Calculated properties

formula; symmetry; system; theory; remark; result
(010)-oriented Ta3Mo surface; Immm; d_slab = 4.6 Å; TASK; -; density of states within about 0.2 eV of the Fermi level 1.222 states/eV per atom
Co2Cu2In2BiSb; Pm; -; PBEsol; -; energy of formation 0.09 eV/atom
Fr5Br2I3; C2/m; -; r2SCAN; -; volume 58.1 Å³/atom
Sr2Ni4Ga3Sn; C222; iron incorporated on the nickel sublattice (Fe(Ni)) (site 2 of 3), 1 in every 12 substituted; r²SCAN+rVV10; -; substitution energy 1.10 eV
MgBi2Te4; R-3m; isolated sheet, 2-layer slab; HSE06+D3; -; electron affinity 3.92 eV
Ti3VRu8Ni4; I4/mmm; -; PET-OMat-S (machine-learned potential); -; bulk modulus 224 GPa
WSiO4; I41md; -; r2SCAN; doubtful: the cell and its end members may not have kept one structure; energy of mixing from SiO2 and WO2 in the P42/mnm structure 180.1 meV/atom
Mg6S5Se; C2/m; (010) surface, 16.6 Å film; r2SCAN; -; ionization energy 5.21 eV
Ge5S6; C2/m; -; PET-OMat-S (machine-learned potential); -; energy of formation -0.20 eV/atom
Y3CuGeSe7; P63; silicon incorporated on the germanium sublattice (Si(Ge)), 1 in every 4 substituted; HSE06; -; "calculated widest gap near the Fermi level 2.190 eV; calculated gap between filled and empty levels 2.190 eV"
In2Ga3Al3Sb8; P1; arsenic incorporated on the antimony sublattice (As(Sb)) (site 6 of 8), 1 in every 16 substituted; LDA; doubtful: it includes the strain energy of another functional's geometry; substitution energy -0.16 eV
Ti4NbGa3; I4/mcm; (100) surface, 10.1 Å film; r2SCAN; -; "mean distance to the nearest neighbour 2.621 Å; distance between the film's outermost nuclei 9.187 Å; shortest distance between two atoms 2.522 Å"
(001)-oriented BeTlBr3 surface; C2/m; d_slab = 21.7 Å; PBEsol; -; ionization energy 6.52 eV
Pb2Ti4O9Cl2; C2/m; -; PBEsol; doubtful; hole mass (harmonic mean over directions) 2.056 m_e
Ni9ZnSi2; P4/mmm; neutral Zn-on-Si antisite, 48-atom cell; r2SCAN; -; "density of states within about 0.4 eV of the Fermi level 0.659 states/eV per atom; spin polarisation near the Fermi level -45.81 %; net spin moment of the cell 10.31 μB; largest spin moment on one atom 0.478 μB"
Fe4PtPd; F-43m; -; PBEsol; -; bulk modulus 214 GPa
θ-CuGa2; P4/mmm; Ni substituting for Cu, 1 in 8; WC; -; density of states within about 0.4 eV of the Fermi level 0.273 states/eV per atom
La6Al2O; Fm-3m; neutral O vacancy, 36-atom cell; r²SCAN+D3(BJ); -; density of states within about 0.4 eV of the Fermi level 0.970 states/eV per atom
Sb3AsSe8; Cm; -; r²SCAN+D3(BJ); -; "hole mass (harmonic mean over directions) 0.263 m_e; energy of mixing from AsSe2 and SbSe2 in the C2/m structure 6.877 meV/atom"
NpOI; P4/nmm; isolated sheet, 3-layer slab; rVV10; doubtful; work function 3.96 eV
(010)-oriented AgZnInSe3 surface; Cm; d_slab = 6.2 Å; optB88-vdW; -; electron affinity 4.55 eV
CaZnSi2O6 clinopyroxene; -; gallium incorporated on the silicon sublattice (Ga(Si)), 1 in every 8 substituted; RS-DDH; -; "calculated widest gap near the Fermi level 4.833 eV; calculated gap between filled and empty levels 2.298 eV; net spin moment of the cell 1 μB; largest spin moment on one atom 0.674 μB"
Ba3SrNi2Bi2O12; P-4m2; -; vdW-DF2; -; density of states within about 0.4 eV of the Fermi level 0.407 states/eV per atom
Ca6NiSb2; P-62m; (10-10) surface, 21.4 Å film; LDA; -; density of states within about 0.2 eV of the Fermi level 0.631 states/eV per atom